First-principles data

Q: What does r²SCAN give for FeNi₂B₂ (C2/m) (remark: doubtful: it includes the strain energy of another functional's geometry)?
A: The formation energy referenced to the Immm phases of Fe₃B₂ and Ni₃B₂ is 97.48 meV per atom.